Computed values

OH-terminated amorphous Al2O3 (7.2 OH nm⁻²), reaction O-H* + Ti(NMe2)4 → O-Ti(NMe2)3* + HNMe2 (Ti(NMe2)4 = tetrakis(dimethylamido)titanium), 1.11 nm² cell | optB88-vdW//r2SCAN+rVV10 (remark: not checked against measurements; one patch of a glass that a learned potential made; other bonds change too; the slab has a lower form) | ΔE_rxn (separated reactants → separated products): -2.06 eV
perovskite-type SrTiO3 in which barium replaces 4 of the strontium atoms in 8 formula units, one quasi-random cell, stress-free, space group Cc, pseudocubic axes a ≤ b ≤ c | PBEsol (remark: not checked against measurements; omits the quantum motion that keeps real SrTiO3 non-polar; includes local shifts around the defects) | mean Ti polar displacement along the a axis: 0.071 Å | site-averaged Ti polar displacement δb: 0.071 Å | mean Ti polar displacement along the c axis: 0.087 Å
gas-phase dissociative ionization e⁻ + Ru(EtCp)Me(CO)2 → Ru(EtCp)Me(CO)⁺ + CO + 2 e⁻ | r2SCAN-D4//ωB97X-D3(BJ) (remark: not checked against measurements) | thermodynamic threshold (T = 0 K): 9.36 eV
hydroxylated m-ZrO2(-111) slab carrying 4.5 bridging OH per nm², reaction C3H9Si* + H2 → C3H10Si + H* at a full inhibitor layer of (dimethylamino)trimethylsilane (bound by SiMe3(NMe2) + H* → SiC3H9* + C2H7N; 3.0 per nm²), 1.33 nm² cell | r2SCAN+rVV10 (remark: this method missed its lab check on layers' densities and losses) | transition-state energy relative to the adsorbed state: 2.08 eV | ETS − E(separated reactants): 2.05 eV | ΔEr for forming the adsorbed products from the non-interacting reactants: 0.92 eV | ΔE_rxn (separated reactants → separated products): 1.57 eV | ΔE_des (gaseous product): 0.65 eV
OH-terminated amorphous SiO2 (4.1 OH nm⁻²), reaction [C2H3O2]* + Hf(MeCp)2Me(OMe) → Me* + [C2H3O2]Hf(MeCp)2(OMe) (Hf(MeCp)2Me(OMe) = methoxo(methyl)bis(methylcyclopentadienyl)hafnium) at a full inhibitor layer of acetic acid (bound by AcOH + OH* → C2H3O2* + H2O; 3.4 per nm²), less one molecule per cell,, 1.45 nm² cell | r2SCAN+rVV10 (remark: not checked against measurements; one patch of a glass that a learned potential made; the slab has a lower form) | ΔEr for forming the adsorbed products from the non-interacting reactants: -1.48 eV
bare molybdenum(110), reaction MoO2Cl2 → MoO2Cl2* (between the inhibitors) at a full inhibitor layer of 1-hexyne (bound by BuCCH → C6H9* + ½ H2; 5.9 per nm²), less one molecule per cell,, 1.54 nm² cell | rev-vdW-DF2//r2SCAN+rVV10 (remark: not checked against measurements; the top may be a constrained point on the way into the layer) | ETS − E(separated reactants): 0.09 eV | transition-state energy relative to the adsorbed state: 0.59 eV
amorphous InGaZnO4, Ga atom (neighbours O at 1.81, 1.84 and 1.96 Å; nearest metal Ga at 2.98 Å; 1.98 Å from the defect) with the most spin in its sphere at an O vacancy (charge +1; the missing O was bonded to 1 In, 2 Ga and 1 Zn; nearest metals Ga at 2.0 Å, In at 2.4 Å, Ga at 2.5 Å, Ga at 2.8 Å and Zn at 2.9 Å) | HSE06 on r2SCAN geometries (remark: a learned potential made the glass; it may ionize in a larger cell; this form is never the stable one in HSE06) | s-like net spin within the atom's PAW radius: 0.123 electrons | α minus β p-electron population in the atom's PAW sphere: 0.102 electrons | nd↑ − nd↓ in the atom's PAW sphere: 0.007 electrons
one silver atom on an unsupported, defect-free monolayer of GaSe | HSE06+rVV10 on r2SCAN+rVV10 geometries (remark: the same calculation in r2SCAN+rVV10 missed its lab check) | binding energy at the most stable site, relative to the free atom (positive = bound): 0.53 eV | ETS (through-sheet penetration, free atom = 0): 0.79 eV
SiF4 on tetragonal MoSi2(112) with Si termination | rev-vdW-DF2 | d_F–Si of the adsorbed species: 1.57 Å
Si–Si cleavage through NH3-assisted water attack on Si(SiH3)F2-SiH3 (a molecular model of silicon) in aqueous solution, 3 further explicit waters, etchant at 1 mol/L, associative path | B3LYP-D4/C-PCM (remark: this method missed its lab check) | Gibbs free energy at 25 °C of the upper point relative to the lower point (points taken from the ωB97M-V barrier): 57.0 kJ/mol
gaseous SiMe2Cl⁺, singlet, cation of: chlorodimethylsilicon | ωB97X-D3(BJ) | Si partial atomic charge (Hirshfeld): 0.68 e | Hirshfeld charge q(CH3) of each methyl ligand: 0.12 e | Cl partial atomic charge (Hirshfeld): 0.07 e
cubic ruthenium aluminide (RuAl) (Pm-3m, cubic), crystal surface cut parallel to the (2 -1 1) plane, unreconstructed, vicinal to Al-ended (100), second lowest-energy edge termination in PBEsol at midway chemical potentials, whose least coordinated atom is Al with 4 neighbours, with 1 more Al atom per period than the crystal and its terraces would have | RPBE on rescaled PBEsol geometries (remark: not checked against measurements) | γ_surf (chemical potentials midway between the pure elements' limits): 2.19 J/m²